Computed values

HISS predicts that near-interfacial V_O in model 2 of an amorphous SiO2/InGaZnO4 bilayer, both layers amorphous (1.8 Å into the amorphous SiO2 from interface 1, total charge 0, reaction: among the atoms of Si-Si + NH3, a step that breaks Si-H and N-H and forms Si-H and N-H) (remark: one path at one site in one model; only one step of a longer route, starting from an intermediate; not checked against measurements) has an IS energy referenced to the separated reactants, neutral site and gas-phase NH3 of -2.40 eV and an energy of the final state with respect to the neutral site plus free NH3 of -2.40 eV.
HISS gives a regular Hf-O bond near the interface of HfO2 on Si(001) (1.7 Å into the amorphous HfO2 from interface 1, the upper (001) face of Si against HfO2, total charge 0, reaction: Hf-O + NH3 → Hf-NH2 + H-O) (remark: one path at one site in one model; the bonds that change differ from those named; not checked against measurements) an IS energy referenced to the separated reactants, neutral site and gas-phase NH3 of 1.16 eV, an apparent reaction barrier measured from the isolated neutral site and gaseous NH3 of 2.65 eV and an energy of the final state with respect to the neutral site plus free NH3 of 2.22 eV.